Simulation summary

PBEsol run on Cd₂P₃I(001) slab [C2/c, no. 15], 14.7 Å film finished: mean distance to the nearest neighbour = 2.460 Å, distance between the film's outermost nuclei = 13.73 Å, shortest distance between two atoms = 2.169 Å
LDA run on KMo₃S₃(0001) slab [P6₃/m, no. 176], 4.4 Å film finished: mean distance to the nearest neighbour = 2.480 Å, distance between the film's outermost nuclei = 2.108 Å, shortest distance between two atoms = 2.382 Å
PBEsol run on HfVO4 [P21], (100) surface, 14.4 Å film finished: mean distance to the nearest neighbour = 1.924 Å, distance between the film's outermost nuclei = 14.07 Å, shortest distance between two atoms = 1.721 Å
PBEsol run on FeCrSi₂(001) slab [P2₁, no. 4], 4.5 Å film finished: mean distance to the nearest neighbour = 2.282 Å, distance between the film's outermost nuclei = 2.881 Å, shortest distance between two atoms = 2.258 Å
PBEsol run on Ni₃Fe(100) slab [I4/mmm, no. 139], 5.2 Å film finished: mean distance to the nearest neighbour = 2.426 Å, distance between the film's outermost nuclei = 3.476 Å, shortest distance between two atoms = 2.422 Å
PBE+D3(BJ) run on Al₂SbAs [P4mm, no. 99], nanosheet, 3 layers finished: mean distance to the nearest neighbour = 2.610 Å, height between the outermost atoms = 14.56 Å, mean spacing of the layers = 5.597 Å
PBE run on HfTiN₂(110) slab [P4/mmm, no. 123], 6.6 Å film finished: mean distance to the nearest neighbour = 2.138 Å, distance between the film's outermost nuclei = 4.583 Å, shortest distance between two atoms = 2.009 Å
r2SCAN run on ScAu₂In(110) slab [Fm3̄m, no. 225], 7.1 Å film finished: mean distance to the nearest neighbour = 2.887 Å, distance between the film's outermost nuclei = 5.205 Å, shortest distance between two atoms = 2.851 Å